Computed values

orthorhombic InS, Pt incorporated on the In sublattice (PtIn), 1 in 16 | DFT (PBEsol) (remark: doubtful) | calculated occupied-unoccupied gap 0.000 eV
PbCd5S3Te3 (Cm), neutral S-site vacancy (VS) (site 2 of 3), 36-atom cell | r2SCAN meta-GGA | mean outward relaxation of the nearest neighbours around the defect -0.096 angstrom | maximum host-atom displacement 0.772 angstrom
Sr2CuO2Br (R-3m) | HSE06 hybrid DFT | calculated widest band gap in the vicinity of the Fermi level 4.216 eV | calculated occupied-unoccupied gap 4.216 eV
Ag2SiTe3 (Cc), (010) surface, 19.9 Å film | HSE06 hybrid DFT | VBM depth below vacuum 5.5 eV
(100)-oriented Zn2Cr3O8 surface (C2/m), 14.2 Å film | r2SCAN meta-GGA | E_vac − EF 5.7 eV
Hf3TaRu2 (P4/mmm), W incorporated on the Hf sublattice (WHf) (13-fold site), 1 in 12 | DFT (PBEsol) | N(E) within ~0.4 eV of EF 0.614 states/eV per atom
BaMgCuAs2 (I-4m2) | MACE-MPA-0 (machine-learned potential) | ΔEf -0.7 eV atom⁻¹
(11-20)-oriented Mg7Pd2Ag surface (P3m1), 6.9 Å film | HSE06 hybrid DFT (remark: doubtful: the cell's symmetry or starting geometry may have kept it from a lower structure) | E_vac − EF 3.8 eV
Ba2CdAs2 (Ibam) | DFT (PBEsol) | ΔEf -0.9 eV atom⁻¹
(11-20)-oriented Hf4InC2As surface (P-6m2), 5.0 Å film | r2SCAN meta-GGA | N(E) within ~0.2 eV of EF 0.504 states/eV per atom
La2TaIr3Si4 (P-4m2) | optB86b-vdW | N(E) within ~0.4 eV of EF 0.589 states/eV per atom
(100)-oriented Ba2OHI surface (C2/m), 12.2 Å film | DFT (PBEsol) | VBM depth below vacuum 4.5 eV
Pt3Cu2In (Cmmm) | PET-OMat-S (machine-learned potential) (remark: without LO-TO splitting) | highest optical phonon frequency at Γ 213 cm-1
TlInCdGeSe4 (I222) | r2SCAN0 | mean atomic volume 27 Å³/atom
CuTeSe (P2_13), P incorporated on the Se sublattice (PSe), 25% P | PBEsol+DMFT | largest long-lived d-shell local moment in the paramagnetic state 0.017 μB | largest instantaneous d-shell magnetic moment 0.409 μB
BaSrPt (F-43m), Au incorporated on the Pt sublattice (AuPt), 1 in 8 | WC (remark: doubtful: it includes the strain energy of another functional's geometry) | substitution energy E_sub 0.3 eV